Calculated properties

Mo(PhEt)2 adsorbed on Mo(111), PhEt: ethylbenzene / detailed balance with unit sticking on r2SCAN+rVV10//rev-vdW-DF2 (remark: the same calculation in rev-vdW-DF2 missed its lab check on binding energies; some starts fell apart, so it may be short-lived) / log10 of the rate constant for desorption in s⁻¹ at 200 °C: -8.4 / log10 of the rate constant for desorption in s⁻¹ at 300 °C: -3.8 / log10 of the rate constant for desorption in s⁻¹ at 400 °C: -0.7
HI on Ru(0001) / detailed balance with unit sticking on optB88-vdW//rev-vdW-DF2 (remark: the same calculation in rev-vdW-DF2 missed its lab check on binding energies; some starts fell apart, so it may be short-lived) / log10 of the rate constant for desorption in s⁻¹ at 200 °C: 6.8 / log10 of the rate constant for desorption in s⁻¹ at 300 °C: 8.1 / log10 of the rate constant for desorption in s⁻¹ at 400 °C: 9.0
CO* on Al/Co-terminated CoAl(110) / detailed balance with unit sticking on rev-vdW-DF2 (remark: this method missed its lab check on binding energies) / log10 of the rate constant for desorption in s⁻¹ at 200 °C: -7.9 / log10 of the rate constant for desorption in s⁻¹ at 300 °C: -3.8 / log10 of the rate constant for desorption in s⁻¹ at 400 °C: -0.9
SiCl2 adsorbed on Si-terminated hexagonal MoSi2(10-11) / detailed balance with unit sticking on rev-vdW-DF2 (remark: this method missed its lab check on binding energies; some starts fell apart, so it may be short-lived) / log10 of the rate constant for desorption in s⁻¹ at 200 °C: -7.5 / log10 of the rate constant for desorption in s⁻¹ at 300 °C: -3.3 / log10 of the rate constant for desorption in s⁻¹ at 400 °C: -0.3
SiF3CH3 on Ir(111) / detailed balance with unit sticking on rev-vdW-DF2 (remark: this method missed its lab check on binding energies) / log10 of the rate constant for desorption in s⁻¹ at 200 °C: 12.7 / log10 of the rate constant for desorption in s⁻¹ at 300 °C: 13.1 / log10 of the rate constant for desorption in s⁻¹ at 400 °C: 13.3
(CH3)2NNH2 on W(110) / detailed balance with unit sticking on r2SCAN+rVV10//rev-vdW-DF2 (remark: the same calculation in rev-vdW-DF2 missed its lab check on binding energies) / log10 of the rate constant for desorption in s⁻¹ at 200 °C: -3.8 / log10 of the rate constant for desorption in s⁻¹ at 300 °C: -0.1 / log10 of the rate constant for desorption in s⁻¹ at 400 °C: 2.5
adsorbed TiF4 on the Si termination of C49-TiSi2(021) (indexed with a < c < b) / detailed balance with unit sticking on r2SCAN+rVV10//rev-vdW-DF2 (remark: the same calculation in rev-vdW-DF2 missed its lab check on binding energies) / log10 of the rate constant for desorption in s⁻¹ at 200 °C: 11.7 / log10 of the rate constant for desorption in s⁻¹ at 300 °C: 12.2 / log10 of the rate constant for desorption in s⁻¹ at 400 °C: 12.5
surface-bound CH3Cl on silicon-terminated Mo5Si3(110) / detailed balance with unit sticking on optB88-vdW//rev-vdW-DF2 (remark: the same calculation in rev-vdW-DF2 missed its lab check on binding energies) / log10 of the rate constant for desorption in s⁻¹ at 200 °C: 11.5 / log10 of the rate constant for desorption in s⁻¹ at 300 °C: 12.1 / log10 of the rate constant for desorption in s⁻¹ at 400 °C: 12.6